Simulation summary

formula & space group & system & theory & net spin moment [μ_B/atom] \\
\hline
Ni$_4$RhFe & Amm2 & (001) in-plane biaxial strain of +2%, no out-of-plane cell relaxation & PBEsol & 1.0 \\